Computed values

| Compound | Space group | Case | Functional | Remark | Defect formation energy E^f for a mid-gap Fermi level [eV] |
|---|---|---|---|---|---|
| AuAlSe2 | Ibam | Se on the Al site, growth conditions giving the lowest defect formation energy | r²SCAN+rVV10 with HSE06 band edges | further charges may be stable | 1.40 |